Simulation summary

H₄NF in P6₃mc, pressure: 9 GPa
functional: GGA-PBEsol
theoretical E_g (direct): 6.432 eV

calcium peroxide (CaO₂) in C2/c, (001) biaxial strain, ε = -1.5%
functional: TASK
theoretical E_g (direct): 4.123 eV

AlGaS₂Se in Cm, -1.2% uniaxial strain parallel to [010]
functional: DD-PBE0
theoretical E_g (direct): 3.245 eV

B₃N₂P in I-4m2, pressure: 6 GPa
functional: HSE
theoretical E_g (direct): 2.678 eV

Zn₂CdBeTe₄ in R3m
functional: HSE
theoretical E_g (direct): 2.026 eV

Li₄RbCsBr₆ in C2/m
functional: HSE
theoretical E_g (direct): 5.431 eV
m_h* (harmonic average over directions): 0.941 m_0

VSbO₅ in P4/nmm
functional: r²SCAN
theoretical E_g (direct): 2.519 eV

barium hexafluorostannate (BaSnF₆) in R-3m
functional: LAK
theoretical E_g (direct): 6.176 eV

Ba3SeO6 in R-3
functional: r²SCAN0
theoretical E_g (direct): 5.721 eV

Ag₂La₂Ba₂SeS₅ in Cm
functional: DD-r²SCANH+SOC
theoretical E_g (direct): 2.579 eV

Zn₃Cd₂MgO₆ in R3
functional: r²SCAN
theoretical E_g (direct): 1.138 eV

Zn₃CdS₃Te in P3m1
functional: HSE
theoretical E_g (direct): 1.131 eV

Ba₂OBrI in C2/m
functional: r²SCAN+D4
theoretical E_g (direct): 3.887 eV

K2Na2TiTe4 in C222
functional: HSE
theoretical E_g (direct): 2.191 eV

Nb₂Pb₂O₇ in Cmc2₁
functional: HISS
theoretical E_g (direct): 4.579 eV
m_h* (harmonic average over directions): 1.304 m_0

PtN₂O₂ in R-3m, biaxially strained by +4.5% in the (0001) plane, cell otherwise fixed
functional: HSE06+D3
theoretical E_g (direct): 3.443 eV
E(ε) − E(0): 43.89 meV/atom
mean in-plane normal stress in the tension-positive convention: 10.94 GPa

rhombohedral aluminum carbide, -4.5% uniaxial strain parallel to [1-100]
functional: WC
theoretical E_g (direct): 1.802 eV

GaAl7N8 in Cmmm, -1% biaxial strain in the (001) plane
functional: MS-PBEl
theoretical E_g (direct): 4.381 eV

Rb2YScS4 in P-3m1, on the lattice of Cs2YScS4
functional: HSE
theoretical E_g (direct): 3.519 eV

Sc₆Ca₄O₁₃ in I-43m
functional: HSE12s
theoretical E_g (direct): 5.383 eV
arithmetic mean of the Voigt and Reuss shear moduli: 23.17 GPa
E_VRH: 63.33 GPa
C11: 105.4 GPa
C12: 66.18 GPa
C44: 25.90 GPa

tetragonal YNbO4 in I41/a
functional: r²SCAN
theoretical E_g (direct): 4.524 eV
experiment: YNbO4 (C2/c): band gap 4.1 eV

Zn₂CdMg₂S₅ in R3m
functional: PBEsol0
theoretical E_g (direct): 3.699 eV

AlGaAs₂ in P3m1, (0001) biaxial strain, ε = +1.5%
functional: r²SCAN0
theoretical E_g (direct): 2.240 eV

VCu₃S₃Se in R3m
functional: HSE
theoretical E_g (direct): 2.306 eV